Calculated properties

At the PBEsol ΔSCF on r2SCAN+rVV10 geometries level, an N atom (in C6H18N3O3Zr; bonded to 2 C and Zr, and to Zr of the surface; one of 2 alike) of the adsorbed product of the step O-Zr(NMe2)3* + O3 → O-Zr(NMe2)2(NMeCH2-OOOH)* (earlier: Zr(NMe2)4 binds at O-H and loses NMe2 as HNMe2) on hydroxylated m-ZrO2(-111) slab with 4.5 bridge-bonded OH per nm² of surface (θ = 0.75 nm⁻²) (remark: not checked against measurements; the product may have lower forms) shows a N 1s BE shift vs. N bonded to 2 C and Zr in TDMAZ vapor of -0.07 eV. At the r2SCAN+rVV10 level, the band of the Sn-Si stretch of SiH2 bonded to Cl and Sn (one mode per cell) at the reacting site after the step SiH2Cl2(g) → SiH2Cl* + Cl* (at the two atoms of one dimer (bare Si and bare Sn)) on otherwise H-passivated Si(001)-(2×1) surface (2.4 nm² surface cell) (remark: the product may have lower forms) shows an average length of the bonds undergoing the stretching vibration of 2.569 Å, a longitudinal Cartesian force constant between the bonded atoms of 7.4 eV/Å² and a fraction of the band's vibrational character from the assigned motion of 78 %. According to PBEsol on r2SCAN geometries, a single interstitial Cu atom in a-La2Hf2O7 (charge -1, Fermi level at the gap centre, ⟨lowest-energy site⟩ averaged over the simulation cells) (remark: not checked against measurements; a learned potential made the glass) has a solution energy referenced to bulk Cu of 2.73 eV and a solution energy referenced to the isolated Cu atom of -1.35 eV. At the r2SCAN+rVV10 level, wurtzite-type Al0.67Sc0.33N with gallium substituted on 16.7% of the cation sites ((0001) film, -3% biaxial strain, one Al24Sc16Ga8N48 SQS, single-domain) (remark: not checked against measurements) shows an e33 of 1.31 C m⁻², an e31 of -0.76 C m⁻², an e15 of -0.48 C m⁻² and an e31,f of -1.37 C m⁻².